## YNbO4 (P21), +0.75% uniaxial strain along [001]
DFT-r2SCAN results
hole mass (harmonic mean over directions): 1.764 m_e

## ordered In₀.₅Ga₀.₅S, two-dimensional structure, on the lattice of InGaSe2
r²SCAN+rVV10 results
remark: doubtful
hole mass (harmonic mean over directions): 2.219 m_e

## ordered W₀.₅Mo₀.₅SSe (P6̄m2), +1% uniaxial strain along [1-100], other dimensions held
GFN1-xTB (tight binding) results
remark: doubtful: it relaxed to a cell whose proportions differ from the given one's by over 8%
hole mass (harmonic mean over directions): 1.087 m_e
energy relative to the unstrained cell: 0.903 meV/atom
uniaxial stress, positive in tension: 1.591 GPa

## ordered Mg₀.₅Cd₀.₅S (R3m)
DFT-r2SCAN results
hole mass (harmonic mean over directions): 0.518 m_e